First-principles data

We ran r²SCAN on the Ag8In (100) surface [No. 139] (top layer Ag2In, then 3 Ag and, on the other side, top layer 3 Ag, then 3 Ag) and found that its mean specific surface energy is 1.02 J/m^2 and its isotropic part of the mean tensile surface stress is 1.0 N/m.
When ThIBr3 [No. 12] is calculated with r2SCAN+rVV10, the calculated E_g^dir is 3.31 eV and the calculated energy gap including spin-orbit interaction is 3.04 eV.
We ran r2SCAN with HSE06 band edges on the point defect Mg_Si in α-Si3N4 [No. 159] (6c site (0.09, 0.83, 0.29), most favorable growth conditions for this defect) (remark: further charges may be stable) and found that its defect formation energy at the valence band maximum (q = -1) is 6.17 eV and its defect formation energy at the valence band maximum (q = -2) is 8.08 eV.
When the Sr4Nb2O9 (10-10) surface [No. 176] (top layer 2 Sr (out of Sr2Nb2), then 2 O, O, O, 2 Nb (out of Sr2Nb2) and 2 O) is calculated with r²SCAN, the energy of filled surface states above the top of the valence band is 0.44 eV, the bulk CBM minus lowest unoccupied surface-state energy is 0.95 eV and the mean in-plane tensile surface stress is 0.7 N/m.
We ran r2SCAN with HSE06 band edges on the point defect Mo_Ta in B-Ta2O5 and found that its number of unpaired electrons per defect of charge +1 is 0.00, its number of unpaired electrons per defect of charge 0 is 1, its number of unpaired electrons per defect of charge -1 is 2, its number of unpaired electrons per defect of charge -2 is 3 and its number of unpaired electrons per defect of charge -3 is 2.
When the point defect Cl_S in SrS3 [No. 113] (site multiplicity 4, Wyckoff letter e, coordinates 0.18 0.68 0.47) is calculated with r2SCAN with HSE06 band edges, the PL band width W(300 K) for electron capture by the 0 state is 0.42 eV.
When the point defect Te_Sb in BiSb3Se6 [No. 11] (2e site, x = 0.35, y = 0.25, z = 0.93, in the growth limit that most favours the defect) is calculated with r2SCAN+rVV10 with HSE06 band edges, the defect formation energy at the valence band maximum (q = +1) is -0.10 eV, the defect formation energy at the valence band maximum (q = 0) is 0.60 eV and the defect formation energy at the valence band maximum (q = -1) is 1.06 eV.
When the point defect N_O in NaLi3SiO4 [No. 88] (Wyckoff site 16f, x = 0.05, y = 0.42, z = 0.7, optimal growth conditions for forming this defect) is calculated with r2SCAN with HSE06 band edges, the E_form (E_F at midgap) is 1.83 eV.